Within PET-OMat-S (machine-learned potential), Ba2V3O9 (barium vanadium oxide) (space group P21) (+2.25% uniaxial deformation along [001]) is found to have a strain-induced change in total energy of 2.452 meV/atom and a σ_uniaxial (tensile > 0) of 2.170 GPa.